At the ωB97X-D3(BJ) level, gaseous PtF4⁺ (quartet, cation of: platinum tetrafluoride) shows a stockholder (Hirshfeld) charge on Pt of 1.15 e, a Hirshfeld charge on each F atom of -0.04 e, an integrated spin density on the Pt atom (Hirshfeld partitioning) of 1.58 and a Hirshfeld spin on each F of 0.35.